Computed values

shorted MFM capacitor with a Pca21 Hf0.5Zr0.5O2(001) ferroelectric layer and LaNiO3(001) electrodes (NiO2 termination), 8 cation planes thick, ordered alloy, cubic perovskite LaNiO3 strained to fit the film, abrupt single-domain model, polarization counted from cubic fluorite, at the interface that the polarization points away from / r2SCAN+rVV10 (remark: not checked against measurements; the electrode is strained by up to 6.2%; an electrode reconstructed) / distance from the film's outermost cations to the electrode's first plane 2.56 Å / buckling of the electrode's first plane 1.03 Å / Bader charge of the nearer half of the electrode -1.16 e/nm² / mean Bader charge of the film's outermost O -1.04 e / greatest height of the film's O beyond its outermost cations 0.92 Å
a shorted capacitor of wurtzite Al0.67Sc0.33N (0001) between Rh-ended RhAl(001) electrodes, 8 cation planes thick, ordered alloy with zigzag chains of the rarer cation, CsCl-type RhAl strained to fit the film, abrupt single-domain model, at the interface that the polarization points away from / r2SCAN+rVV10 (remark: not checked against measurements; the electrode is strained by up to 5.3%) / distance from the film's outermost cations to the electrode's first plane 2.45 Å / buckling of the electrode's first plane 0.18 Å / Bader charge of the nearer half of the electrode 1.45 e/nm² / mean Bader charge of the film's outermost N -1.91 e / greatest height of the film's N beyond its outermost cations 0.67 Å
polar Pca2_1 Hf0.5Zr0.5O2(001) slab between the Ti faces of two TiN(111) electrodes shorted together, 8 cation planes thick, ordered alloy, rock-salt TiN strained to fit the film, abrupt single-domain model, polarization counted from cubic fluorite, with Ti in place of all the outermost cations at its top interface, polarized away from the top interface, at the interface that the polarization points toward / r2SCAN+rVV10 (remark: not checked against measurements; the film became distorted at an interface; the film reconstructed here) / distance from the film's outermost cations to the electrode's first plane 2.64 Å / buckling of the electrode's first plane 0.19 Å / Bader charge of the nearer half of the electrode 5.94 e/nm² / mean Bader charge of the film's outermost O -1.42 e / greatest height of the film's O beyond its outermost cations 1.55 Å
short-circuited Ag(001)/PbZr0.5Ti0.5O3(001)/Ag(001) capacitor with a tetragonal P4mm film, 17 cation planes thick, ending in (Zr,Ti)O2, ordered alloy, fcc Ag strained to fit the film, abrupt single-domain model, at the interface that the polarization points toward / r2SCAN+rVV10 (remark: not checked against measurements) / distance from the film's outermost cations to the electrode's first plane 2.43 Å / buckling of the electrode's first plane 0.00 Å / Bader charge of the nearer half of the electrode -1.49 e/nm² / mean Bader charge of the film's outermost O -1.26 e / greatest height of the film's O beyond its outermost cations -0.34 Å
shorted FeCAP made of (001)-oriented Pca21 Hf0.5Zr0.5O2 and W(110) electrodes, 8 cation planes thick, ordered alloy, bcc W strained to fit the film, abrupt single-domain model, polarization counted from cubic fluorite, with 1/6 O added for each outermost cation at its top interface, polarized away from the top interface, at the interface that the polarization points away from / r2SCAN+rVV10 (remark: not checked against measurements) / distance from the film's outermost cations to the electrode's first plane 2.91 Å / buckling of the electrode's first plane 0.23 Å / Bader charge of the nearer half of the electrode 4.33 e/nm² / mean Bader charge of the film's outermost O -1.24 e / greatest height of the film's O beyond its outermost cations 1.70 Å
wurtzite GaN(0001) sandwiched between short-circuited Zr(0001) electrodes, 8 cation planes thick, hcp Zr strained to fit the film, single domain, at the interface that the polarization points toward / r2SCAN+rVV10 (remark: not checked against measurements; an electrode reconstructed; an interface reacted; the film reconstructed here) / distance from the film's outermost cations to the electrode's first plane 2.29 Å / buckling of the electrode's first plane 0.00 Å / Bader charge of the nearer half of the electrode 27.96 e/nm² / mean Bader charge of the film's outermost N -1.92 e / greatest height of the film's N beyond its outermost cations 3.57 Å
a shorted capacitor of polar (Pca21) Hf0.5Zr0.5O2 (001) between Si-ended CoSi2(001) electrodes, 16 cation planes thick, ordered alloy, fluorite-type CoSi2 strained to fit the film, abrupt single-domain model, polarization counted from cubic fluorite, at the interface that the polarization points toward / r2SCAN+rVV10 (remark: not checked against measurements; the electrode is strained by up to 5.1%) / distance from the film's outermost cations to the electrode's first plane 2.31 Å / buckling of the electrode's first plane 0.07 Å / Bader charge of the nearer half of the electrode 1.58 e/nm² / mean Bader charge of the film's outermost O -1.49 e / greatest height of the film's O beyond its outermost cations 0.62 Å
short-circuited Rh(001)/KNbO3(001)/Rh(001) capacitor with a tetragonal P4mm film, 17 cation planes thick, ending in KO, fcc Rh strained to fit the film, abrupt single-domain model, at the interface that the polarization points away from / r2SCAN+rVV10 (remark: not checked against measurements) / distance from the film's outermost cations to the electrode's first plane 2.52 Å / buckling of the electrode's first plane 0.31 Å / Bader charge of the nearer half of the electrode 1.63 e/nm² / mean Bader charge of the film's outermost O -1.08 e / greatest height of the film's O beyond its outermost cations 0.40 Å
shorted Hf0.5Zr0.5O2-based FeCAP (Pca21 phase, (111) orientation) with Pd(111) electrodes, 6 cation planes thick, ordered alloy, fcc Pd strained to fit the film, abrupt single-domain model, polarization counted from cubic fluorite, at the interface that the polarization points toward / r2SCAN+rVV10 (remark: not checked against measurements) / distance from the film's outermost cations to the electrode's first plane 2.73 Å / buckling of the electrode's first plane 0.27 Å / Bader charge of the nearer half of the electrode -1.20 e/nm² / mean Bader charge of the film's outermost O -1.25 e / greatest height of the film's O beyond its outermost cations 0.81 Å
shorted FeCAP made of (001)-oriented Pca21 Hf0.5Zr0.5O2 and Mo(110) electrodes, 8 cation planes thick, ordered alloy, bcc Mo strained to fit the film, abrupt single-domain model, polarization counted from cubic fluorite, with 1/2 N added for each outermost cation at its top interface, polarized toward the top interface, at the interface that the polarization points toward / r2SCAN+rVV10 (remark: not checked against measurements) / distance from the film's outermost cations to the electrode's first plane 2.70 Å / buckling of the electrode's first plane 0.66 Å / Bader charge of the nearer half of the electrode 4.19 e/nm² / mean Bader charge of the film's outermost N -1.44 e / mean Bader charge of the film's outermost O -1.27 e / greatest height of the film's N beyond its outermost cations 1.51 Å
short-circuited NbN(111)/Al0.75Y0.25N(0001)/NbN(111) capacitor with a wurtzite film and N-terminated electrodes, monodomain film with 8 cation planes and abrupt contacts, minority cation ordered in zigzag chains, mismatch taken up by straining the rocksalt NbN, contact at the head end of P / r2SCAN+rVV10 (remark: not checked against measurements; the electrode is strained by up to 7.4%; an electrode reconstructed) / distance from the film's outermost cations to the electrode's first plane 2.01 Å / buckling of the electrode's first plane 0.31 Å / Bader charge of the nearer half of the electrode -4.44 e/nm² / mean Bader charge of the film's outermost N -2.27 e / greatest height of the film's N beyond its outermost cations -0.40 Å
shorted ZrO2-based FeCAP (Pca21 phase, (111) orientation) with Rh(111) electrodes, 6 cation planes thick, fcc Rh strained to fit the film, abrupt single-domain model, polarization counted from cubic fluorite, at the interface that the polarization points toward / r2SCAN+rVV10 (remark: not checked against measurements) / distance from the film's outermost cations to the electrode's first plane 2.74 Å / buckling of the electrode's first plane 0.17 Å / Bader charge of the nearer half of the electrode -1.13 e/nm² / mean Bader charge of the film's outermost O -1.25 e / greatest height of the film's O beyond its outermost cations 0.78 Å
shorted FeCAP made of (111)-oriented Pca21 ZrO2 and Ru(0001) electrodes, 6 cation planes thick, hcp Ru strained to fit the film, abrupt single-domain model, polarization counted from cubic fluorite, at the interface that the polarization points toward / r2SCAN+rVV10 (remark: not checked against measurements) / distance from the film's outermost cations to the electrode's first plane 2.79 Å / buckling of the electrode's first plane 0.15 Å / Bader charge of the nearer half of the electrode -0.74 e/nm² / mean Bader charge of the film's outermost O -1.28 e / greatest height of the film's O beyond its outermost cations 0.79 Å
short-circuited Al(111)/wurtzite Al0.67Sc0.33N(0001)/Al(111) capacitor, 8 cation planes thick, ordered alloy with zigzag chains of the rarer cation, fcc Al strained to fit the film, abrupt single-domain model, with 1/3 N added for each outermost cation at its top interface, polarized toward the top interface, at the interface that the polarization points away from / r2SCAN+rVV10 (remark: not checked against measurements; an electrode reconstructed) / distance from the film's outermost cations to the electrode's first plane 2.58 Å / buckling of the electrode's first plane 0.83 Å / Bader charge of the nearer half of the electrode 5.67 e/nm² / mean Bader charge of the film's outermost N -2.28 e / greatest height of the film's N beyond its outermost cations 0.57 Å
short-circuited NbN(111)/Ga0.67Sc0.33N(0001)/NbN(111) capacitor with a wurtzite film and N-terminated electrodes, monodomain film with 8 cation planes and abrupt contacts, minority cation ordered in zigzag chains, mismatch taken up by straining the rocksalt NbN, contact at the head end of P / r2SCAN+rVV10 (remark: not checked against measurements; the electrode is strained by up to 6.2%; an electrode reconstructed) / distance from the film's outermost cations to the electrode's first plane 2.01 Å / buckling of the electrode's first plane 0.03 Å / Bader charge of the nearer half of the electrode -2.83 e/nm² / mean Bader charge of the film's outermost N -1.68 e / greatest height of the film's N beyond its outermost cations -0.56 Å
polar Pca2_1 Hf0.5Zr0.5O2(001) slab between the Ti faces of two TiB2(0001) electrodes shorted together, 8 cation planes thick, ordered alloy, AlB2-type TiB2 strained to fit the film, abrupt single-domain model, polarization counted from cubic fluorite, at the interface that the polarization points away from / r2SCAN+rVV10 (remark: not checked against measurements) / distance from the film's outermost cations to the electrode's first plane 2.80 Å / buckling of the electrode's first plane 0.11 Å / Bader charge of the nearer half of the electrode 5.93 e/nm² / mean Bader charge of the film's outermost O -1.40 e / greatest height of the film's O beyond its outermost cations 1.61 Å
polar Pca2_1 Hf0.5Zr0.5O2(001) slab between the C faces of two TiC(111) electrodes shorted together, 8 cation planes thick, ordered alloy, rock-salt TiC strained to fit the film, single domain, polarization counted from cubic fluorite, at the interface that the polarization points toward / r2SCAN+rVV10 (remark: not checked against measurements; an electrode reconstructed; an interface reacted; the film reconstructed here) / distance from the film's outermost cations to the electrode's first plane 1.54 Å / buckling of the electrode's first plane 0.42 Å / Bader charge of the nearer half of the electrode -1.85 e/nm² / mean Bader charge of the film's outermost O -1.29 e / greatest height of the film's O beyond its outermost cations 1.99 Å
ferroelectric orthorhombic (Pca2_1) Hf0.5Zr0.5O2(111) sandwiched between short-circuited N-terminated VN(111) electrodes, 6 cation planes thick, ordered alloy, rock-salt VN strained to fit the film, abrupt single-domain model, polarization counted from cubic fluorite, at the interface that the polarization points toward / r2SCAN+rVV10 (remark: not checked against measurements; the electrode is strained by up to 6.9%; an electrode reconstructed) / distance from the film's outermost cations to the electrode's first plane 3.08 Å / buckling of the electrode's first plane 1.71 Å / Bader charge of the nearer half of the electrode -0.96 e/nm² / mean Bader charge of the film's outermost O -1.31 e / greatest height of the film's O beyond its outermost cations 0.84 Å
polar Pca2_1 HfO2(001) slab between the Zr faces of two ZrN(111) electrodes shorted together, 8 cation planes thick, rock-salt ZrN strained to fit the film, abrupt single-domain model, polarization counted from cubic fluorite, at the interface that the polarization points away from / r2SCAN+rVV10 (remark: not checked against measurements; the electrode is strained by up to 6.9%) / distance from the film's outermost cations to the electrode's first plane 2.88 Å / buckling of the electrode's first plane 0.21 Å / Bader charge of the nearer half of the electrode 6.24 e/nm² / mean Bader charge of the film's outermost O -1.41 e / greatest height of the film's O beyond its outermost cations 1.64 Å
short-circuited V(001)/PbTiO3(001)/V(001) capacitor with a tetragonal P4mm film, 17 cation planes thick, ending in TiO2, bcc V strained to fit the film, abrupt single-domain model, at the interface that the polarization points toward / r2SCAN+rVV10 (remark: not checked against measurements; the electrode is strained by up to 7.9%) / distance from the film's outermost cations to the electrode's first plane 1.89 Å / buckling of the electrode's first plane 0.00 Å / Bader charge of the nearer half of the electrode 3.14 e/nm² / mean Bader charge of the film's outermost O -1.30 e / greatest height of the film's O beyond its outermost cations -0.10 Å
shorted FeCAP made of (111)-oriented Pca21 Hf0.5Zr0.5O2 and Ru(0001) electrodes, 6 cation planes thick, ordered alloy, hcp Ru strained to fit the film, abrupt single-domain model, polarization counted from cubic fluorite, with Nb in place of all the outermost cations and 1/2 O added for each outermost cation at its top interface, polarized away from the top interface, at the interface that the polarization points toward / r2SCAN+rVV10 (remark: not checked against measurements) / distance from the film's outermost cations to the electrode's first plane 2.78 Å / buckling of the electrode's first plane 0.16 Å / Bader charge of the nearer half of the electrode -0.84 e/nm² / mean Bader charge of the film's outermost O -1.27 e / greatest height of the film's O beyond its outermost cations 0.78 Å
polar Pca2_1 HfO2(001) slab between the N faces of two VN(111) electrodes shorted together, 8 cation planes thick, rock-salt VN strained to fit the film, abrupt single-domain model, polarization counted from cubic fluorite, at the interface that the polarization points toward / r2SCAN+rVV10 (remark: not checked against measurements; an electrode reconstructed; the film reconstructed here) / distance from the film's outermost cations to the electrode's first plane 2.04 Å / buckling of the electrode's first plane 0.34 Å / Bader charge of the nearer half of the electrode -3.55 e/nm² / mean Bader charge of the film's outermost O -1.24 e / greatest height of the film's O beyond its outermost cations 0.34 Å
short-circuited Pt(111)/wurtzite Al0.67Sc0.33N(0001)/Pt(111) capacitor, 8 cation planes thick, ordered alloy with zigzag chains of the rarer cation, at -2% biaxial strain, fcc Pt strained to fit the film, abrupt single-domain model, at the interface that the polarization points toward / r2SCAN+rVV10 (remark: not checked against measurements) / distance from the film's outermost cations to the electrode's first plane 2.43 Å / buckling of the electrode's first plane 0.13 Å / Bader charge of the nearer half of the electrode -5.73 e/nm² / mean Bader charge of the film's outermost N -2.19 e / greatest height of the film's N beyond its outermost cations -0.51 Å
short-circuited Pt(111)/wurtzite AlN(0001)/Pt(111) capacitor, 12 cation planes thick, fcc Pt strained to fit the film, abrupt single-domain model, at the interface that the polarization points toward / r2SCAN+rVV10 (remark: not checked against measurements; an electrode reconstructed) / distance from the film's outermost cations to the electrode's first plane 2.38 Å / buckling of the electrode's first plane 0.09 Å / Bader charge of the nearer half of the electrode -6.80 e/nm² / mean Bader charge of the film's outermost N -2.36 e / greatest height of the film's N beyond its outermost cations -0.58 Å
shorted FeCAP made of (001)-oriented Pca21 Hf0.5Zr0.5O2 and Rh(110) electrodes, 8 cation planes thick, ordered alloy, fcc Rh strained to fit the film, abrupt single-domain model, polarization counted from cubic fluorite, at the interface that the polarization points toward / r2SCAN+rVV10 (remark: not checked against measurements) / distance from the film's outermost cations to the electrode's first plane 2.26 Å / buckling of the electrode's first plane 0.19 Å / Bader charge of the nearer half of the electrode -1.68 e/nm² / mean Bader charge of the film's outermost O -1.22 e / greatest height of the film's O beyond its outermost cations 0.42 Å
short-circuited Pt(111)/wurtzite Ga0.67Sc0.33N(0001)/Pt(111) capacitor, 8 cation planes thick, ordered alloy with zigzag chains of the rarer cation, fcc Pt strained to fit the film, abrupt single-domain model, at the interface that the polarization points away from / r2SCAN+rVV10 (remark: not checked against measurements) / distance from the film's outermost cations to the electrode's first plane 2.64 Å / buckling of the electrode's first plane 0.39 Å / Bader charge of the nearer half of the electrode 1.03 e/nm² / mean Bader charge of the film's outermost N -1.41 e / greatest height of the film's N beyond its outermost cations 0.57 Å
short-circuited Ag(001)/BaTiO3(001)/Ag(001) capacitor with a tetragonal P4mm film, 17 cation planes thick, ending in BaO, fcc Ag strained to fit the film, abrupt single-domain model, at the interface that the polarization points toward / r2SCAN+rVV10 (remark: not checked against measurements) / distance from the film's outermost cations to the electrode's first plane 3.25 Å / buckling of the electrode's first plane 0.16 Å / Bader charge of the nearer half of the electrode -0.99 e/nm² / mean Bader charge of the film's outermost O -1.26 e / greatest height of the film's O beyond its outermost cations -0.08 Å
polar Pca2_1 ZrO2(111) slab between the Mo faces of two MoN(0001) electrodes shorted together, 6 cation planes thick, NiAs-type MoN strained to fit the film, abrupt single-domain model, polarization counted from cubic fluorite, at the interface that the polarization points away from / r2SCAN+rVV10 (remark: not checked against measurements; the film became distorted at an interface) / distance from the film's outermost cations to the electrode's first plane 2.84 Å / buckling of the electrode's first plane 0.23 Å / Bader charge of the nearer half of the electrode 2.17 e/nm² / mean Bader charge of the film's outermost O -1.28 e / greatest height of the film's O beyond its outermost cations 1.21 Å
tetragonal KNbO3(001) film (space group P4mm) between two short-circuited SrO-terminated SrIrO3(001) electrodes, 17 cation planes thick, ending in NbO2, cubic perovskite SrIrO3 strained to fit the film, abrupt single-domain model, at the interface that the polarization points toward / r2SCAN+rVV10 (remark: not checked against measurements) / distance from the film's outermost cations to the electrode's first plane 2.02 Å / buckling of the electrode's first plane 0.21 Å / Bader charge of the nearer half of the electrode -0.17 e/nm² / mean Bader charge of the film's outermost O -1.28 e / greatest height of the film's O beyond its outermost cations 0.00 Å
tetragonal PbTiO3(001) film (space group P4mm) between two short-circuited SrO-terminated SrRuO3(001) electrodes, 13 cation planes thick, ending in TiO2, cubic perovskite SrRuO3 strained to fit the film, abrupt single-domain model, polarity named as it started, at the interface that the polarization points away from / r2SCAN+rVV10 (remark: not checked against measurements; the film lost most of its polarization as it relaxed) / distance from the film's outermost cations to the electrode's first plane 1.96 Å / buckling of the electrode's first plane 0.07 Å / Bader charge of the nearer half of the electrode 1.52 e/nm² / mean Bader charge of the film's outermost O -1.29 e / greatest height of the film's O beyond its outermost cations 0.08 Å
a shorted capacitor of polar (Pca21) HfO2 (111) between Si-ended NiSi2(111) electrodes, 6 cation planes thick, fluorite-type NiSi2 strained to fit the film, abrupt single-domain model, polarization counted from cubic fluorite, at the interface that the polarization points toward / r2SCAN+rVV10 (remark: not checked against measurements; the electrode is strained by up to 6.5%) / distance from the film's outermost cations to the electrode's first plane 2.46 Å / buckling of the electrode's first plane 0.16 Å / Bader charge of the nearer half of the electrode 0.40 e/nm² / mean Bader charge of the film's outermost O -1.41 e / greatest height of the film's O beyond its outermost cations 0.97 Å
a shorted capacitor of polar (Pca21) HfO2 (001) between Pd(111) electrodes, 8 cation planes thick, fcc Pd strained to fit the film, abrupt single-domain model, polarization counted from cubic fluorite, at the interface that the polarization points away from / r2SCAN+rVV10 (remark: not checked against measurements; the electrode is strained by up to 5.3%; an electrode reconstructed) / distance from the film's outermost cations to the electrode's first plane 2.86 Å / buckling of the electrode's first plane 0.06 Å / Bader charge of the nearer half of the electrode 1.61 e/nm² / mean Bader charge of the film's outermost O -1.14 e / greatest height of the film's O beyond its outermost cations 1.24 Å